First-principles data

N substituting for O (next to 3 Ir) in WIr3O8 (space group R-3) (12.5% N) was studied in optB88-vdW, where its density of states within about 0.4 eV of the Fermi level equals 0.255 states/eV per atom.
Within PBE+D3(BJ), phosphorus substituting for selenium (PSe) (site 3 of 4) in WMo2ReSe8 (space group Imm2) (6.25% P doping) is found to have a density of states within about 0.4 eV of the Fermi level of 0.217 states/eV per atom.